DFT results

DFT (r2SCAN) gives the (1 0 0) face of monoclinic Hf₂NiP (space group P2₁/m) (nonmagnetic calculation) an E_vac − E_F of 4.26 eV. derived from DFT (r2SCAN) gives pyrochlore Sm₂Zr₂O₇ (remark: 4f levels left out) a r²SCAN bandgap before the G₀W₀ correction of 3.89 eV.